Computed values

We ran RPBE//rev-vdW-DF2 on the reaction Ti(CH3CH(CH3)O)* → Ti* + CH3CH(CH3)O* on Al-terminated γ-TiAl(110) and found that its transition-state energy relative to the adsorbed reactant is 1.11 eV.

We ran HSE06 ΔSCF on an O atom (bonded to 1 Si at 1.60 Å and 1 In at 2.07 Å with an angle of 131°; 5.4 Å from the defect's centre; 0.1 Å into the amorphous InGaZnO4 from the interface) at an O vacancy with added N (charge -1; 0.9 Å into the amorphous InGaZnO4 from the interface) in a stack of a-SiO₂ on a-InGaZnO₄ (remark: atoms' shifts narrowly missed their lab check; one small model of the interface) and found that its O 1s core-level shift (CLS) referenced to the same atom in the defect-free cell is -0.27 eV.

We ran optB88-vdW//rev-vdW-DF2 on Al(N(CH3)2)(dmap) adsorbed on Al-terminated θ-CuAl2(001) (dmap: 1-dimethylamino-2-propoxide) (remark: the same calculation in rev-vdW-DF2 missed its lab check) and found that its formation energy relative to Al(s), CH₄(g), H₂O(g), NH₃(g) and H₂(g) is 2.56 eV.

We ran rev-vdW-DF2 on r²SCAN+rVV10 geometries on free-standing defect-free h-BN monolayer with one Na adatom, at 6% biaxial tensile strain (remark: not checked against measurements) and found that its penetration barrier through the sheet from the landing site is 7.06 eV.

When interstitial H in amorphous In-Ga-Zn oxide (In:Ga:Zn = 10:1:1) (28 sampled sites that can trap electrons, Fermi level at the conduction band minimum) is calculated with HSE (remark: a learned potential made the glass), the fraction of sites with stable charge state +1 is 100 %.

When a free-standing HfO₂ slab (parent phase: tetragonal P42/nmc, orientation: (112), cation layers: 10) (Miller indices referred to a 3.6 × 3.6 × 5.2 Å cell, clean surface) is calculated with LDA on r²SCAN+rVV10 geometries (remark: not checked against measurements; the film left that phase as it relaxed, and what it became depends on the search), the slab energy in excess of the bulk crystal divided by the total area of both surfaces is 1.579 J m-2, the energy measured from that of the bulk P21/c monoclinic structure is 473.0 meV per cation and the abs. face-to-face vacuum-level offset is 0.01 eV.

We ran r²SCAN+rVV10 on the reaction [C6H17NSi2]H* + Hf(NMe2)4 → [C6H17NSi2]Hf(NMe2)3* + HNMe2 (Hf(NMe2)4 = tetrakis(dimethylamido)hafnium) at a full inhibitor layer of hexamethyldisilazane (bound by SiMe3(NHSiMe3) → Si2C6H18N* + ½ H2; 1.9 per nm²) on bare (0001) face of ruthenium (A = 1.57 nm² per cell) (remark: other bonds change too) and found that its shorter of the two H-N distances involved in the reaction at the transition state is 1.26 Å, its d_long(H-N) of the reacting pairs at the TS is 1.40 Å, its shorter of the two Hf-N distances involved in the reaction at the transition state is 2.28 Å and its d_long(Hf-N) of the reacting pairs at the TS is 2.42 Å.

We ran GGA-PBEsol on tungsten disilicide [#139] (C11b phase, tensile loading in the [001] direction with the other stresses relaxed, hydrostatic pressure fixed at 8 GPa, stress and strain measured from the hydrostatically loaded state) (remark: past the first instability in r2SCAN) and found that its true stress σ at a tensile strain of 10% is 36.5 GPa, its true stress σ at a tensile strain of 12.5% is 40.0 GPa, its true stress σ at a tensile strain of 15% is 41.9 GPa, its true stress σ at a tensile strain of 17.5% is 42.9 GPa, its true stress σ at a tensile strain of 20% is 42.9 GPa and its true stress σ at a tensile strain of 22.5% is 42.2 GPa.

When Ti(N(CH3)2)2(HCl)(NH2) adsorbed on N/Ti-terminated TiN(100) is calculated with RPBE//rev-vdW-DF2 (remark: the same calculation in rev-vdW-DF2 missed its lab check; some starts fell apart, so it may be short-lived), the formation energy relative to Ti(s), CH₄(g), NH₃(g), HCl(g) and H₂(g) is 3.64 eV.

When Mg substituting for Al paired with O substituting for N at the 180° domain wall on (10-10) in wurtzite AlN (zigzag IDB* with a defect of charge 0 per 93 Å² of wall, located at (0.333, 0.667, 0) and (-0.333, 0.333, 0) in non-polar parent coordinates) is calculated with r²SCAN on r²SCAN+rVV10 geometries (remark: not checked against measurements), the trapping energy of the defect at the domain wall, positive if attractive is 0.204 eV and the magnitude of the defect energy difference between the two domains is 0.000 eV.

When substitutional Mg at the Rh site 4.3 Å below the Al/Rh-terminated RhAl(110) surface is calculated with rev-vdW-DF2 (remark: this method missed its lab check on pure metals), the substitution energy E_sub (Mg on the Rh site, elemental solid reference states) is 2.70 eV.

We ran r²SCAN on an O atom (bonded to 3 Ga; 2.71 Å from the defect) at interstitial H (charge -1; as a hydroxyl; nearest metals Ga at 2.4 Å, Ga at 2.4 Å, Ga at 2.8 Å, Ga at 3.2 Å and Ga at 3.4 Å) in a-Ga₂O₃ (remark: not checked against measurements; a learned potential made the glass; metals trap two of the electrons, and in HSE06 such forms are almost never as stable as charge +1; includes a lasting rearrangement of the glass; without the cell's charged background, about 0.2 eV higher per unit of positive charge; with the core hole its sign may differ) and found that its O 1s binding energy shift without final-state effects, relative to the O average in the defect-free film is -0.12 eV and its initial-state chemical shift of the O 1s XPS binding energy from the same atom's defect-free value is -1.02 eV.